Calculated properties

Crystal	Space group	Functional	Result
SnY6Sb2Te3	C2/m, monoclinic	r2SCAN+rVV10	interband ε2 (0.5 eV) 1.5; interband ε2 (0.75 eV) 0.83; interband ε2 (1 eV) 2.2; interband ε2 (1.25 eV) 4.4; interband ε2 (1.5 eV) 5.6; interband ε2 (2 eV) 8.2
GeTeSe	P2_1/m, monoclinic	r2SCAN+rVV10	interband ε2 (0.5 eV) 27; interband ε2 (0.75 eV) 30; interband ε2 (1 eV) 19; interband ε2 (1.25 eV) 24; interband ε2 (1.5 eV) 28; interband ε2 (2 eV) 20
CoMnCrGe	F-43m, cubic	r²SCAN	interband ε2 (3 eV) 14; interband ε2 (5 eV) 10
Al3Ga6Co2Ba	P6/mmm, hexagonal	r²SCAN	interband ε2 (3 eV) 20; interband ε2 (5 eV) 8.5
GaTiRh2	Fm-3m, cubic	r²SCAN	interband ε2 (3 eV) 27; interband ε2 (5 eV) 10
In2AuZr3	P4/mmm, tetragonal	r²SCAN	interband ε2 (0.5 eV) 56; interband ε2 (0.75 eV) 50; interband ε2 (1 eV) 38; interband ε2 (1.25 eV) 27; interband ε2 (1.5 eV) 18; interband ε2 (2 eV) 14
Zn4RhNi2	I4/mmm, tetragonal	r²SCAN	interband ε2 (0.5 eV) 47; interband ε2 (0.75 eV) 26; interband ε2 (1 eV) 32; interband ε2 (1.25 eV) 36; interband ε2 (1.5 eV) 27; interband ε2 (2 eV) 17
Ba4O3	R-3m, rhombohedral	r2SCAN+rVV10	interband ε2 (3 eV) 1.0; interband ε2 (5 eV) 3.0
IrMoHf2	P4/mmm, tetragonal	r²SCAN	interband ε2 (3 eV) 21; interband ε2 (5 eV) 11
Cu3SrGe	P4/nmm, tetragonal	r²SCAN	interband ε2 (0.5 eV) 19; interband ε2 (0.75 eV) 13; interband ε2 (1 eV) 21; interband ε2 (1.25 eV) 25; interband ε2 (1.5 eV) 20; interband ε2 (2 eV) 16
Au6Ca5	Immm, orthorhombic	r²SCAN	interband ε2 (3 eV) 8.0; interband ε2 (5 eV) 3.9
LaCo2Zn	R3m	r²SCAN	interband ε2 (3 eV) 14; interband ε2 (5 eV) 5.3
Ag2CuLa	C2/c, monoclinic	r²SCAN	interband ε2 (0.5 eV) 62; interband ε2 (0.75 eV) 37; interband ε2 (1 eV) 30; interband ε2 (1.25 eV) 22; interband ε2 (1.5 eV) 17; interband ε2 (2 eV) 16
PbSr2Ge2	Cmmm, orthorhombic	r²SCAN	interband ε2 (3 eV) 12; interband ε2 (5 eV) 5.8
BiCr2GeO8	Cmmm	r2SCAN+U	interband ε2 (0.5 eV) 6.3; interband ε2 (0.75 eV) 3.0; interband ε2 (1 eV) 1.9; interband ε2 (1.25 eV) 1.4; interband ε2 (1.5 eV) 0.68; interband ε2 (2 eV) 1.5
TiTa2B4	Immm	r²SCAN	interband ε2 (3 eV) 15; interband ε2 (5 eV) 10
La2GeSi3	Pmm2	r²SCAN	interband ε2 (0.5 eV) 66; interband ε2 (0.75 eV) 43; interband ε2 (1 eV) 39; interband ε2 (1.25 eV) 31; interband ε2 (1.5 eV) 25; interband ε2 (2 eV) 15
Pd6GeSi2	P-62m, hexagonal	r²SCAN	interband ε2 (0.5 eV) 12; interband ε2 (0.75 eV) 21; interband ε2 (1 eV) 16; interband ε2 (1.25 eV) 20; interband ε2 (1.5 eV) 21; interband ε2 (2 eV) 21
ZnNiBa	Pnma, orthorhombic	r²SCAN	interband ε2 (0.5 eV) 72; interband ε2 (0.75 eV) 36; interband ε2 (1 eV) 25; interband ε2 (1.25 eV) 18; interband ε2 (1.5 eV) 17; interband ε2 (2 eV) 12
InY2Ge2	P4/mbm, tetragonal	r²SCAN	interband ε2 (0.5 eV) 31; interband ε2 (0.75 eV) 26; interband ε2 (1 eV) 29; interband ε2 (1.25 eV) 31; interband ε2 (1.5 eV) 26; interband ε2 (2 eV) 22
AlVNbTi	F-43m, cubic	r²SCAN	interband ε2 (3 eV) 26; interband ε2 (5 eV) 8.5
Zr4AlC3	P63/mmc	r²SCAN	interband ε2 (3 eV) 14; interband ε2 (5 eV) 8.6
Pd5SrGe3	Cmcm, orthorhombic	r²SCAN	interband ε2 (0.5 eV) 66; interband ε2 (0.75 eV) 52; interband ε2 (1 eV) 36; interband ε2 (1.25 eV) 32; interband ε2 (1.5 eV) 26; interband ε2 (2 eV) 16
WTa2Ge6	C222, orthorhombic	r²SCAN	interband ε2 (3 eV) 25; interband ε2 (5 eV) 18